We ran SevenNet-l3i5 (machine-learned potential) on Mn substituting for Fe in Ru2FeAl [R-3m] (1 in 8) and found that its energy of substitution is -0.02 eV.
When a cubic intermetallic ScHfIrPd(110) slab [No. 216] (11.5 Å thick film) is calculated with DFT (r2SCAN), the work function is 3.87 eV.
We ran HSE12s on a vacancy-ordered double perovskite Cs₂HfBr₆(111) slab (12.4 Å thick film) and found that its conduction band minimum below the vacuum level is 2.52 eV.
We ran r²SCAN+SOC on the point defect Vac_Y[0] (15-fold site) in hexagonal Y₅Sb₃ (yttrium antimonide) [No. 193] (32-site supercell) and found that its D(E) averaged from about 0.4 eV below to about 0.4 eV above EF is 0.753 states/eV per atom.
We ran r²SCANh on the point defect Sn_Ru in rhombohedral Ba₂LaRuO₆ (barium lanthanum ruthenium oxide) [No. 148] (site fraction 1/4) (remark: not the ground state) and found that its calculated width of the largest electronic gap close to EF is 1.629 eV, its calculated HOMO-LUMO gap is 0.000 eV, its total magnetic moment per cell is 8 Bohr magnetons and its maximum local spin moment is 1.695 Bohr magnetons.
We ran BEEF-vdW on orthorhombic intermetallic Ti₂W₁₀Al₃Cu [No. 42] and found that its D(E) averaged from about 0.4 eV below to about 0.4 eV above EF is 0.805 states/eV per atom.
When the (100) surface of MoNi4 [I4/m] (11.3 Å film) is calculated with DFT (LDA), the work function is 5.07 eV.
We ran MS-B86bl on cubic Sr₂P (strontium phosphide) [No. 227] and found that its D(E) averaged from about 0.4 eV below to about 0.4 eV above EF is 0.410 states/eV per atom.
We ran PET-OMat-S (machine-learned potential) on Pd6NiIn5 [Immm] and found that its Voigt–Reuss–Hill shear modulus is 24.10 GPa, its Hill Young's modulus EH is 67.51 GPa, its VRH Poisson's ratio is 0.401, its vL (polycrystal) is 3.777 km s⁻¹, its polycrystalline shear wave velocity is 1.537 km s⁻¹ and its θD from elastic constants is 200.5 K.
When monoclinic Ta₃Mo₃CN₅ [No. 3] is calculated with OFR2, the D(E) averaged from about 0.4 eV below to about 0.4 eV above EF is 0.323 states/eV per atom.
We ran MACE-MPA-0 (machine-learned potential) on the (110) facet of cubic Ba₂YNbO₆ (barium yttrium niobium oxide) [No. 225] (5.9 Å thick film) and found that its surface energy is 1.17 J/m^2.
When Mg4Y5Zn [P4/mmm] is calculated with hybrid DFT (HSE06), the D(E) averaged from about 0.2 eV below to about 0.2 eV above EF is 0.855 states/eV per atom.
When monoclinic BeAg₂SiTe₂Se₂ [No. 5] is calculated with hybrid DFT (HSE06), the mass density is 5.498 g/cm^3, the mean nearest-neighbour distance is 2.423 Å, the cell parameter a is 8.638 Å, the b-axis lattice constant is 10.78 Å, the c-axis length is 5.980 Å and the lattice parameter β (conventional cell) is 133.7 degrees.
When a tetragonal Mg₂Zn₃S₄Se(100) slab [No. 119] (7.8 Å thick film) is calculated with DFT-PBEsol, the calculated lowest direct band-gap energy E_dir is 2.374 eV.
We ran hybrid DFT (HSE06) on a (11-20) film of Zr₂InN (zirconium indium nitride) (film thickness ~10 Å, plane indexed on the ordered lattice, Bi replacing the outermost In atoms) and found that its D(E) averaged from about 0.2 eV below to about 0.2 eV above EF is 0.371 states/eV per atom.
When the point defect Na_Li in tetragonal Li₂SrSnSe₄ (lithium strontium tin selenide) [No. 121] (site fraction 1/8) is calculated with DFT (LDA) (remark: doubtful: it includes the strain energy of another functional's geometry), the energy of substitution is 0.42 eV.
When the point defect Mg_Ga (site 1 of 4) in rhombohedral Ga₄PSb₃ [No. 160] (site fraction 1/16) is calculated with r²SCAN+D3(BJ)-ATM, the D(E) averaged from about 0.4 eV below to about 0.4 eV above EF is 0.124 states/eV per atom.
We ran BEEF-vdW on a monoclinic intermetallic TaNbNi₂Al₄(010) slab [No. 8] (3.8 Å thick film) (remark: doubtful: it includes the strain energy of another functional's geometry) and found that its surface energy is 1.67 J/m^2.
When a neutral vanadium-on-niobium antisite in tetragonal NbVGe₂Sb₂ [No. 99] (24-site supercell) is calculated with HISS+SOC, the D(E) averaged from about 0.4 eV below to about 0.4 eV above EF is 0.165 states/eV per atom.
When a tetragonal intermetallic Lu₂Cu₂In(100) slab [No. 127] (7.2 Å thick film) is calculated with DFT-PBEsol (remark: doubtful), the D(E) averaged from about 0.2 eV below to about 0.2 eV above EF is 0.824 states/eV per atom.
We ran DFT (r2SCAN) on an orthorhombic intermetallic Ta₂Au(010) slab [No. 69] (10.6 Å thick film) and found that its mean nearest-neighbour distance is 2.797 Å, its film thickness (nucleus to nucleus) is 8.605 Å and its shortest interatomic contact is 2.770 Å.
When a monoclinic Rb₂ZnAsH(010) slab [No. 11] (8.4 Å thick film) is calculated with r²SCAN+SOC, the surface energy is 0.45 J/m^2.
When tetragonal Ni₃Sb (nickel antimonide) [No. 139] is calculated with r²SCAN+SOC, the D(E) averaged from about 0.4 eV below to about 0.4 eV above EF is 0.753 states/eV per atom.
We ran HISS on the (110) facet of cubic KVCl₆ (potassium vanadium chloride) [No. 216] (17.0 Å thick film) and found that its conduction band minimum below the vacuum level is 6.29 eV.